Task: estimate the DFT-PBEsol result for Al5Ni4Ru in P4/m.
Answer: length of lattice vector a 6.415 Å, c-axis lattice parameter 2.930 Å, theoretical density 6.482 g/cm^3, mean nearest-neighbour distance 2.488 Å and minimum interatomic distance 2.476 Å

Q: What does DFT-r2SCAN give for a W_Sn center in kesterite CZTS (1 in every 4 substituted)?
A: The length of lattice vector a is 5.394 Å, the c-axis lattice parameter is 10.77 Å, the average of the 4 shortest interatomic distances from the doping site is 2.315 Å and the lattice volume change on a per-atom basis is -1.261 %.

Task: estimate the DFT-r2SCAN result for PtBa4O6 in R-3c.
Answer: length of lattice vector a 10.24 Å and c-axis lattice parameter 12.70 Å
In experiments on it, a = 10.21, c = 12.617 Å (K4CdCl6 type).

Q: What does DFT-r2SCAN give for a Ca_Mg center in MnLa2MgO6 in R-3 (1 in every 4 substituted)?
A: The length of lattice vector a is 5.567 Å, the c-axis lattice parameter is 13.39 Å, the average of the 6 shortest interatomic distances from the doping site is 2.184 Å and the lattice volume change on a per-atom basis is 2.906 %.